DFT results

Compound & Space group & System & Functional & Remark & Result \\
\hline
bare Re(0001) facet & - & reaction WF6 → WF5* + F* (dissociative adsorption), 1.05 nm² supercell & r2SCAN+rVV10 & the saddle covers only a later part of the step & Bader net atomic charge on the reacting Re atom, transition state 0.14 e; Bader net atomic charge on the reacting W atom, transition state 2.55 e; Bader net atomic charge on the reacting F atom, transition state -0.68 e \\
transition state of the gas-phase oxidative addition Ir(Me-amd)(CO)2 + SiH2Cl2 → Ir(Me-amd)(SiH2Cl)Cl(CO)2 & - & singlet path; Me-amd: N,N'-dimethylacetamidinate & ωB97X-D3(BJ) & - & unsigned imaginary frequency ν_i 121 1/cm; sum of Hirshfeld charges on the atoms of the first reactant 0.20 e \\
bare (111)-oriented aluminum surface & - & surface Al atom (bonded to 6 Al, and to Cl of the adsorbate; 0.3 Å above the adsorbate-free surface's top heavy atom) beside the adsorbed product of the step SiH2Cl* → SiH2* + Cl* (earlier: SiH2Cl2 dissociates at its bond to Cl), coverage 0.91 × 10¹⁴ cm⁻² & r2SCAN+rVV10 & the product may have lower forms & shortest Al–Al bond length 2.77 Å; d_max(Al–Al) 2.92 Å; Al(surface)-Cl(adsorbate) bond distance 2.19 Å \\
monoclinic hafnium oxide & #14 & rhenium on the hafnium site, charge +3, atom: O with 1 Re at 1.84 Å and 2 Hf at 2.26 to 2.31 Å, 1.8 Å from the defect & r²SCAN & - & net Bader charge on O in the ground state -1.03 e; defect-induced change in the Bader charge on oxygen 0.26 e \\